DFT results

At the DFT-HSE06 level, rhombohedral Sn$_{3}$NO$_{4}$F$_{3}$ in R3, No. 146 (under 10 GPa) (remark: doubtful: two programs disagree under PBEsol) shows a calculated band gap of 1.66 eV.

According to MS1, orthorhombic BaAg$_{2}$Sb$_{4}$ in Fddd, No. 70 has a density of states within about 0.4 eV of the Fermi level of 0.230 states/eV per atom.

According to DFT-PBEsol, cubic KNa$_{3}$TiS$_{4}$ in P$\bar{4}$3m, No. 215 has a lowest optical phonon at the zone centre (negative if imaginary) of 50.88 cm⁻¹, a mean electronic relative permittivity of 2.976, a long-wavelength refractive index (mean over directions) of 1.725 and a birefringence (extraordinary less ordinary index) of 0.000.

At the DFT (LDA) level, rhombohedral Ag$_{8}$TeF$_{6}$ in R$\bar{3}$, No. 148 shows a density of states within about 0.4 eV of the Fermi level of 0.174 states/eV per atom.

According to r²SCAN+D3(BJ)-ATM, tetragonal AlGaSe$_{5}$ in I$\bar{4}$, No. 82 (under 1.5 GPa) has a static dielectric constant of 21.1.

According to DFT-r2SCAN, tetragonal HfTaGe in I4/mmm, No. 139 has a volume of 18.2 Å³ per atom.

At the DFT (LDA) level, monoclinic InAl$_{2}$S$_{3}$ in C2/m, No. 12 shows a hole mass (harmonic mean over directions) of 1.324 m_e.

At the DFT-HSE06 level, SiS2 in Ibam shows a calculated smallest direct gap of 3.631 eV.